First-principles data

crystal	system	method	remark	result
an interstitial N2 molecule in amorphous In-Zn oxide (In:Zn = 2:1)	Fermi level at the conduction band minimum, against N2 gas	DD-PBE0	a learned potential made the glass; not checked against measurements; without dispersion	standard deviation σ of ΔE_f(q = 0) over sites adjoining voids 0.38 eV
aqueous conversion of [Mn(C6H5O7)(H2O)4]⁻ (octahedral, sextet, ligand bound by 2 carboxyl O, protonated at alcohol O) to [Mn(C6H5O7)(H2O)3]⁻ (octahedral, sextet, ligand bound by 1 alcohol OH and 2 carboxyl O, protonated at coordinated alcohol O)	balanced by liquid water; ligand, in any protonation state: citrate	PBE0-D3(BJ)/SMD//B3LYP-D4 with no outer waters	not checked against measurements	standard Gibbs energy difference (products − reactants) at 25 °C -23.6 kJ/mol
HCO* → CH* + O* on Ir(111)	-	rev-vdW-DF2	not checked against measurements	reaction energy for separately adsorbed reactants and products -0.29 eV
gaseous AgCp	name: (cyclopentadienyl)silver	ωB97M-V//ωB97X-D3(BJ)	-	cation relaxation energy (E_relaxed − E_neutral geometry) -0.32 eV; ΔE_relax (anion, neutral geometry → anion geometry) -0.14 eV
diamond cubic Si	substitutional Zr (Zr_Si), neutral, Zr relaxed off the site, 1e20 defects/cm³	PBEsol (partly with r2SCAN force constants) + T-matrix and Boltzmann transport	the same calculation in r2SCAN missed its lab check; from a small supercell, whose images affect the defect strongly	avg. phonon-defect relaxation rate 1/τ_def (f = 1 THz) 0.57 ns⁻¹; avg. phonon-defect relaxation rate 1/τ_def (f = 1.5 THz) 4.0 ns⁻¹; avg. phonon-defect relaxation rate 1/τ_def (f = 2 THz) 30 ns⁻¹; avg. phonon-defect relaxation rate 1/τ_def (f = 3 THz) 220 ns⁻¹; avg. phonon-defect relaxation rate 1/τ_def (f = 4 THz) 160 ns⁻¹; avg. phonon-defect relaxation rate 1/τ_def (f = 6 THz) 150 ns⁻¹
non-crystalline In-Zn oxide of metal composition In:Zn = 1:1	In atom (bonded to 5 O; 3.51 Å from the defect) at interstitial H (charge -1; as a hydroxyl; nearest metals Zn at 2.2 Å, Zn at 2.4 Å, In at 2.6 Å, In at 2.6 Å and In at 2.7 Å)	r²SCAN	not checked against measurements; a learned potential made the glass; metals trap two of the electrons, and in HSE06 such forms are almost never as stable as charge +1; includes a lasting rearrangement of the glass; without the cell's charged background, about 0.2 eV higher per unit of positive charge; with the core hole its sign may differ	ΔE_B(In 1s, initial state) with respect to the pristine-film In average -0.35 eV; initial-state In 1s core-level binding energy shift relative to the same atom in the defect-free structure -0.15 eV
isolated TiO2(112) slab of 6 cation layers cleaved from bulk anatase (I41/amd)	with 4 H2O taken up on each face per 29 Å² cell	r2SCAN+rVV10	not checked against measurements; some molecules are loosely bound and turn easily; sensitive to the arrangement of H; the k-mesh can miss a band edge	E_ea relative to the bulk conduction-band edge (mean of both sides) 4.73 eV
Ge–H bond cleavage in the germanium cluster model Ge(GeH3)F2-H by HF2⁻ in aqueous solution	3 further explicit waters, etchant at 1 mol/L, associative path	PBE0-D3(BJ)/SMD//B3LYP-D4	this method missed its lab check; ωB97M-V's barriers for Ge and SiGe are far above those from measured etch rates	free energy of activation ΔG_act (25 °C, max. rise from reactants or any prior minimum) 106.1 kJ/mol; decadic logarithm of the Eyring–Polanyi rate per bond in s⁻¹ at 25 °C with etchant at 1 mol dm⁻³ -5.8
H2O on hydroxylated SrO-terminated tetragonal SrTiO3(001) with 3.3 μ2-OH (Sr–OH–Sr) and 3.3 lattice OH per nm²	coverage 0.83 per nm², intact	r2SCAN+rVV10	not checked against measurements; the real surface's reconstruction is left out; the surface is metastable, as it has a lower form	adsorption energy E_ads (negative = exothermic) -0.94 eV
SiHCl2* → SiCl2* + H* on the Si-terminated (10-11) surface of hexagonal MoSi2	-	rev-vdW-DF2	not checked against measurements	reaction energy for separately adsorbed reactants and products -0.74 eV
AlMe2Cl adsorbed on a free monolayer of WSe2	coverage 0.66 per nm², intact	r2SCAN+rVV10	-	shortest Al-Se bond length between adsorbate and surface 2.90 Å; largest adsorption-induced change in Al-Cl bond length 0.025 Å
amorphous oxide with a metal composition of In:Ga:Zn = 4:2:3	Ga atom (bonded to 5 O; 3.78 Å from the defect) at an O vacancy holding one H (charge -1; as H on metal; the missing O was bonded to 2 In and 1 Ga; nearest metals In at 1.9 Å, In at 2.1 Å, Ga at 2.9 Å, In at 3.1 Å and Ga at 3.2 Å)	HSE06 on r2SCAN geometries	such values missed their lab check; a learned potential made the glass; it may ionize in a larger cell; metals trap two of the electrons, and in HSE06 such forms are almost never as stable as charge +1; includes a lasting rearrangement of the glass; the sign means little, as η is near 1	quadrupole interaction constant C_Q of the ⁷¹Ga nucleus -21.3 MHz